Hg$_{2}$WMoN$_{4}$ in P-6m2
functional: r2SCAN
mass density: 11.74 g/cm3
average distance from each atom to its closest neighbor: 2.261 Å
unit-cell parameter a: 2.957 Å
lattice parameter c: 13.77 Å
mean bond length between the Hg site and its 6 nearest neighbours: 2.841 Å